clean Si(100)-p(2×2) with buckled dimers, one impact of a neutral 25 eV Ar atom, incident at 75° from the normal, on a line that passes 0.90 Å from Si at the top and 1.96 Å from Si 0.7 Å below the top, slab at 0 K, at the moment of the greatest force on the projectile | RPBE on r²SCAN geometries (remark: not checked against measurements; one trajectory, not a mean) | E_pot relative to the resting slab plus the isolated projectile: 4.91 eV
β-Si3N4(0001) with 6.0 OH and 6.0 NH per nm², one impact of a neutral 50 eV Ar atom, incident along the normal, on a line that passes 1.51 Å from H 1.1 Å above the top and 0.44 Å from H 0.5 Å above the top, slab at 0 K, at the moment of the greatest force on the projectile | DFT-r2SCAN (remark: not checked against measurements; one trajectory, not a mean) | E_pot relative to the resting slab plus the isolated projectile: 15.52 eV